Calculated properties

δ2-molybdenum mononitride, +3% strain applied along the [11-20] axis / GGA-PBE / density of states N(E) averaged over approximately E_F ± 0.2 eV: 0.476 states/eV per atom / avg. Fermi velocity v_F: 6.761 10⁵ m/s / strain energy: 12.04 meV atom⁻¹ / uniaxial normal stress (compression negative): 12.62 GPa
Ba2P (space group R-3m) / r2SCAN+D3(BJ) / density of states N(E) averaged over approximately E_F ± 0.2 eV: 0.483 states/eV per atom / avg. Fermi velocity v_F: 3.800 10⁵ m/s
HfTi2VSi4 (space group Pmm2), at 4 GPa / GGA-PBEsol / density of states N(E) averaged over approximately E_F ± 0.2 eV: 0.549 states/eV per atom
FePtNi6 (space group P4/mmm), +1.5% strain applied along the [001] axis / GGA-PBE / density of states N(E) averaged over approximately E_F ± 0.2 eV: 1.268 states/eV per atom / DOS spin polarization near E_F: -68.15 % / maximum atom-resolved spin moment: 2.880 μ_B / strain energy: 1.257 meV atom⁻¹ / uniaxial normal stress (compression negative): 2.420 GPa
B2 AgMg / PBE+D3(BJ) / density of states N(E) averaged over approximately E_F ± 0.2 eV: 0.264 states/eV per atom / avg. Fermi velocity v_F: 13.53 10⁵ m/s
Pb2Si3C3Sn2 (space group R3m), at p = 16 GPa / DFT-LDA / density of states N(E) averaged over approximately E_F ± 0.2 eV: 0.281 states/eV per atom
ScZrVMn (space group Pmmm), applied [100]–[010] shear of +2.25% / GGA-PBE (remark: not the ground state) / density of states N(E) averaged over approximately E_F ± 0.2 eV: 1.264 states/eV per atom / avg. Fermi velocity v_F: 2.275 10⁵ m/s / DOS spin polarization near E_F: -52.20 % / maximum atom-resolved spin moment: 2.706 μ_B / strain energy: 1.058 meV atom⁻¹ / τ: 0.889 GPa
ZrTaNb2N4 (space group P3m1), under biaxial strain of -1.2% in the (0001) plane / r²SCAN / density of states N(E) averaged over approximately E_F ± 0.2 eV: 0.201 states/eV per atom / strain energy: 7.631 meV atom⁻¹ / mean biaxial stress (tension positive): -9.156 GPa
MnFeAl2 (space group P4/mmm), -0.5% strain applied along the [100] axis / GGA-PBEsol / density of states N(E) averaged over approximately E_F ± 0.2 eV: 0.799 states/eV per atom / avg. Fermi velocity v_F: 2.654 10⁵ m/s / DOS spin polarization near E_F: -60.61 % / maximum atom-resolved spin moment: 2.105 μ_B / strain energy: 0.226 meV atom⁻¹ / uniaxial normal stress (compression negative): -0.882 GPa
TaWO5 (space group Amm2) / GGA-PBEsol / density of states N(E) averaged over approximately E_F ± 0.2 eV: 0.424 states/eV per atom
ZrAg3B2 (space group P6/mmm), at the lattice parameters of ZrCo3B2 / GGA-PBEsol / density of states N(E) averaged over approximately E_F ± 0.2 eV: 0.312 states/eV per atom
TiCrC2 (space group R-3m), under biaxial strain of +0.5% in the (0001) plane / DFT-LDA / density of states N(E) averaged over approximately E_F ± 0.2 eV: 0.509 states/eV per atom / avg. Fermi velocity v_F: 2.795 10⁵ m/s
hexagonal iron(II) selenide / DFT-LDA / density of states N(E) averaged over approximately E_F ± 0.2 eV: 1.428 states/eV per atom / avg. Fermi velocity v_F: 1.181 10⁵ m/s / maximum atom-resolved spin moment: 2.804 μ_B
TiMoN2 (space group P-6m2), under biaxial strain of -2% in the (10-10) plane / optB88-vdW / density of states N(E) averaged over approximately E_F ± 0.2 eV: 0.371 states/eV per atom / avg. Fermi velocity v_F: 2.218 10⁵ m/s
TiSe2 (titanium diselenide), 2D sheet / r²SCAN / density of states N(E) averaged over approximately E_F ± 0.2 eV: 0.244 states/eV per atom
rock-salt HfC (space group Fm-3m), at 3 GPa / revTPSS / density of states N(E) averaged over approximately E_F ± 0.2 eV: 0.142 states/eV per atom
Co3NiSiPb (space group P3m1), -0.5% strain applied along the [0001] axis / r2SCAN+rVV10 / density of states N(E) averaged over approximately E_F ± 0.2 eV: 0.686 states/eV per atom / DOS spin polarization near E_F: -54.38 % / maximum atom-resolved spin moment: 1.364 μ_B
Ag6O2ClI (space group P4/mmm) / PBE+D3(BJ) (remark: doubtful) / density of states N(E) averaged over approximately E_F ± 0.2 eV: 0.097 states/eV per atom
PtAg (space group Pm) / GGA-PBE / density of states N(E) averaged over approximately E_F ± 0.2 eV: 0.582 states/eV per atom
FeB4 (space group Pnnm) / GGA-PBE / density of states N(E) averaged over approximately E_F ± 0.2 eV: 0.345 states/eV per atom
TiPtNi2Si4 (space group Pm), under biaxial strain of +1.6% in the (001) plane / GGA-PBEsol / density of states N(E) averaged over approximately E_F ± 0.2 eV: 0.361 states/eV per atom
CrN (chromium mononitride) (space group I4/mmm), at the lattice parameters of MoN / LDA (VWN) (remark: doubtful) / density of states N(E) averaged over approximately E_F ± 0.2 eV: 0.766 states/eV per atom / avg. Fermi velocity v_F: 3.425 10⁵ m/s
In2Te2S, 2D sheet / LDA (VWN)+SOC / density of states N(E) averaged over approximately E_F ± 0.2 eV: 0.341 states/eV per atom
InGa2NAs2 (space group P3m1) / r²SCAN / density of states N(E) averaged over approximately E_F ± 0.2 eV: 0.124 states/eV per atom / arithmetic mean of the Voigt and Reuss shear moduli: 14.83 GPa / Young's modulus (Voigt–Reuss–Hill average): 41.81 GPa / elastic stiffness constant C11: 86.94 GPa / elastic stiffness constant C12: 82.06 GPa / elastic stiffness constant C13: 48.00 GPa
Co2Ni2GeSi3 (space group Pm), under biaxial strain of +1.5% in the (001) plane / GGA-PBE / density of states N(E) averaged over approximately E_F ± 0.2 eV: 0.376 states/eV per atom / strain energy: 4.806 meV atom⁻¹ / mean biaxial stress (tension positive): 4.140 GPa
W7Nb (space group P-4m2) / GGA-PBE / density of states N(E) averaged over approximately E_F ± 0.2 eV: 0.462 states/eV per atom
RuNiGe2 (space group Pmc2_1), +2.4% (001) biaxial strain, out-of-plane dimension fixed / vdW-DF-cx / density of states N(E) averaged over approximately E_F ± 0.2 eV: 0.274 states/eV per atom
Sn4ZnSe5 (space group I4/mmm), at p = 3 GPa / r²SCAN / density of states N(E) averaged over approximately E_F ± 0.2 eV: 0.082 states/eV per atom
Ga2Al2N3Sb (space group Pm), under biaxial strain of -1.5% in the (001) plane / DFT-LDA / density of states N(E) averaged over approximately E_F ± 0.2 eV: 0.092 states/eV per atom / strain energy: 5.315 meV atom⁻¹ / mean biaxial stress (tension positive): -4.082 GPa
RuCoBr6 (space group P-31m) / r2SCAN+rVV10 (remark: doubtful) / density of states N(E) averaged over approximately E_F ± 0.2 eV: 0.751 states/eV per atom / DOS spin polarization near E_F: -33.41 %
δ-tungsten mononitride (space group P-6m2), under biaxial strain of +1% in the (0001) plane / WC / density of states N(E) averaged over approximately E_F ± 0.2 eV: 0.507 states/eV per atom / avg. Fermi velocity v_F: 7.086 10⁵ m/s / mean biaxial stress (tension positive): 6.212 GPa
Si3C2Sn (space group P3m1), at 2 GPa / rev-vdW-DF2 (remark: doubtful: the k-mesh, or the interpolation on it, may be too coarse) / density of states N(E) averaged over approximately E_F ± 0.2 eV: 0.309 states/eV per atom